Calculations on AlIn3S8 (space group Cm) with HSE06+D3(BJ) yield a calculated minimum direct band gap of 1.936 eV.
With MACE-MPA-0 (machine-learned potential), we obtain for CaCu2C2 (space group Fddd) a formation energy of 0.64 eV per atom.
Calculations on PtNi2Ga (space group P4/mmm) with HSE06 yield a lowest q = 0 optical phonon frequency ν_opt (minus sign if imaginary) of 107.7 cm-1.
With HISS, we obtain for ordered Ti4FeZn0.5Cd0.5 (space group #139) (+0.75% uniaxial strain along [001]) a V/N of 15.6 Å³ per atom.
With HSE06, we obtain for NaKSe (space group #166) a formation energy of -0.74 eV per atom.
Calculations on Na2TaBiO6 (space group #146) (-0.8% biaxial strain in the (10-10) plane) with PBEsol yield a calculated band gap of 1.35 eV.
Calculations on RbZnP (space group #129) with PET-OMat-S (machine-learned potential) yield a formation energy of -0.38 eV per atom.
Calculations on CuAgGeS2Te (space group #8) (-1.5% biaxial strain in the (010) plane) with PBEsol yield a lowest q = 0 optical phonon frequency ν_opt (minus sign if imaginary) of 40.38 cm-1.
With PBEsol, we obtain for TiCo4Ga (space group #216) (on the lattice of LuCo4Ga) (remark: doubtful) a total magnetic moment per atom of 0.62 μB per atom.
Calculations on LiAgGa2Te4 (space group #82) with PBEsol yield a K_0 of 38 GPa.
Calculations on Rb2PdF5 (space group #123) (at 2.5 GPa) with HSE06 (remark: without LO-TO splitting) yield a highest Γ-point phonon frequency of 555 cm-1.
Calculations on Li2GaF5 (space group P4/mmm) with PET-MAD-S 1.6 (machine-learned potential) yield a V/N of 13.3 Å³ per atom.